Compound  Case  Functional  Remark  Result
an O vacancy near the interface of amorphous HfO2 on amorphous Al2O3  5.5 Å into the amorphous HfO2 from interface 1  HSE06  one site in one model; a metastable level; the glass itself may hold the carrier; a lower structure may be missing; this method missed its lab check  thermodynamic transition level ε(+2/+1) relative to the valence band maximum of amorphous HfO2 4.65 eV
V_O plus 2 N replacing 2 neighboring O, near the a-HfO2/a-SiO2 heterointerface  distance from interface 1 into the amorphous HfO2: 0.3 Å  TASK  one site in one model; includes a wider rearrangement of the stack; the same calculation in HSE06 missed its lab check  thermodynamic transition level ε(0/-2) relative to the valence band maximum of amorphous HfO2 4.06 eV